Task: estimate the DFT (PBE) result for LaYCuO4 (Aem2) (biaxial ε_∥ = -1.2%, (010) plane).
Answer: maximum first-shell bond length around lanthanum 2.861 Å and ε_zz (z normal to the (010) plane) 1.141 %